{"formula": "IrMnRuSn", "sg": "F-43m, no. 216", "xc": "r2SCAN meta-GGA", "V/N [Å³ per atom]": 15}
{"formula": "Cu11MnO16P3Si", "sg": "P1, no. 1", "xc": "r2SCANh", "V/N [Å³ per atom]": 11}